formula & system & method & remark & result \\
\hline
bare Ge(100), with buckled dimers (p(2×2)) & etch step COF2(g) → COF (on 1 Ge) + F (on 1 Ge) (COF2 breaking its C-F bond), 1.28 nm² cell & r²SCAN+rVV10 & - & dipole change Δμ per cell along the outward surface normal (TS minus starting surface) -0.31 e Å; Hirshfeld charge on the reacting C atom at the transition state 0.17 e; Hirshfeld charge on the reacting F atom at the transition state -0.18 e; change in outward dipole moment per cell from the initial surface to the adsorbed products -0.49 e Å \\
Si(111) surface with each topmost Si atom bonded to one H atom & etch step (*Si)Si(OH)3 + HF(g) → *SiH + SiF(OH)3(g) (HF breaking the last Si-Si back bond), 1.15 nm² cell & r²SCAN+rVV10 & - & dipole change Δμ per cell along the outward surface normal (TS minus starting surface) -0.15 e Å; Hirshfeld charge on the reacting F atom at the transition state -0.21 e; Hirshfeld charge on the reacting H atom at the transition state 0.02 e; Δμ⊥ per cell (outward positive, post-step minus pre-step surface, any gas product gone) -0.03 e Å \\
amorphous Si2N2O with 1.7 NH2, 3.4 OH and 3.4 NH per nm² & etch step (*NH)2(*O)Si(OH) + HCl(g) → (*NH)(*O)SiCl(OH) + *NH2 (HCl breaking the Si-N back bond), at the Si that starts bonded to O at 1.62, O at 1.66, N at 1.70 and N at 1.73 Å, whose 1.73 Å bond breaks, 1.18 nm² cell & r²SCAN+rVV10 & its edge-sharing tetrahedra may be unusually reactive; one patch of a glass that a learned potential made; one site of one small amorphous model; the surface is metastable, as it has a lower form & change in outward dipole moment per cell from the initial surface to the adsorbed products 0.23 e Å \\
bare α-quartz SiO2(0001), closed by siloxane bridges & reaction H2O → OH* + H* (dissociative adsorption), 1.44 nm² cell & r²SCAN+rVV10 & the saddle covers only part of the step & outward dipole change Δμ per cell (TS − initial surface) 0.28 e Å \\
β-phase Si3N4 (0001) surface functionalized with OH at 6.0 groups/nm² and NH at 6.0 groups/nm² & etch step (*N)2(*NH)Si(OH) + H2O(g) → (*N)2Si(OH)2···*NH2 (H2O adding across the Si-N back bond (to *NH)), 1.50 nm² cell & r²SCAN+rVV10 & the surface is metastable, as it has a lower form & dipole change Δμ per cell along the outward surface normal (TS minus starting surface) 0.00 e Å; change in outward dipole moment per cell from the initial surface to the adsorbed products 0.14 e Å \\
(100)-oriented Si0.5Ge0.5 with a 2×1 surface whose dimer atoms each carry one F & etch step F2(g) → F (on a further Si) + F (on the site's own Si and its neighbour Ge), with the surface's Si-Ge parted (the first reaction of F2 near the Si-Si back bond of (*Ge)(*GeF)(*Si)SiF), at a site with one Si that starts bonded to F at 1.59, Si at 2.35, Ge at 2.39 and Ge at 2.47 Å, 1.22 nm² cell & r²SCAN+rVV10 & one random arrangement of the alloy; the saddle may be that of another motion & dipole change Δμ per cell along the outward surface normal (TS minus starting surface) 0.06 e Å; Hirshfeld charge on the reacting Si atom at the transition state 0.21 e \\
unpassivated GaN(10-10) surface & etch step (*N)2(*NCl)GaCl → the surface without it + GaCl(g) (GaCl leaving; once the site has reacted with 1 Cl2), 0.99 nm² cell & r²SCAN+rVV10 & - & Δμ⊥ per cell (outward positive, post-step minus pre-step surface, any gas product gone) 0.25 e Å \\